Simulation summary

| formula | method | remark | result |
|---|---|---|---|
| Pm-3m RuAl(110) on Pna21 BeSiN2(010) | r2SCAN+rVV10 | this method failed a lab check: work of separation | work of separation per unit area 2.48 J/m² |
| CdSe(10-10) [P6_3mc]/CdS(111)A [F-43m] stack | r2SCAN+rVV10 | - | work of separation per unit area 0.620 J/m²; minimum distance across the interface d_min 2.65 angstrom; interface dipole barrier 0.923 eV |
| NaAlF4(010) [Cmcm]/ZnO(11-20) [P6_3mc] stack | r2SCAN+rVV10 | - | work of separation per unit area 0.458 J/m²; minimum distance across the interface d_min 2.26 angstrom; interface dipole barrier -0.999 eV |
| ZnSe(110) [F-43m]/AlInP2(100) [P-4m2] [zincblende (110)] stack | r2SCAN+rVV10 | - | work of separation per unit area 1.65 J/m²; minimum distance across the interface d_min 2.32 angstrom; interface dipole barrier -0.147 eV |